Formula & Symmetry & System & Theory & Remark & Result \\
\hline
cubic CSi & No. 216 & P substituting for C at the C core of a 90° Shockley partial, Burgers vector 1/6⟨112⟩, line along ⟨110⟩, glide plane (111), core structure: glide set, with the double-period reconstruction, one defect per 12.3 Å of line & dielectric-dependent r2SCAN hybrid on r2SCAN geometries & the same calculation in r2SCAN missed its lab check in Si & binding energy to the dislocation (positive if they attract, charge +1) 1.81 eV \\
cubic Si & No. 227 & Ru_i at the core of the undissociated screw dislocation, Burgers vector 1/2⟨110⟩, line along ⟨110⟩, core structure: glide set, reconstructed with a double period, one defect per 15.4 Å of line & HSE06 on r2SCAN geometries & the same calculation in r2SCAN missed its lab check & binding energy to the dislocation (positive if they attract, Fermi level 0.22 eV above the valence band) 0.95 eV; binding energy to the dislocation (positive if they attract, Fermi level 0.95 eV above the valence band) 1.01 eV \\
cubic AsGa & No. 216 & Ni_Ga at the As core of the perfect 60° dislocation, Burgers vector 1/2⟨110⟩, line along ⟨110⟩, glide plane (111), core structure: glide set, with a 5/7 ring and a single period, one defect per 16.0 Å of line & HSE06 on r2SCAN geometries & the same calculation in r2SCAN missed its lab check in Si; includes the potential of a charged line, which depends on the cell & binding energy to the dislocation (positive if they attract, charge -1) 0.42 eV \\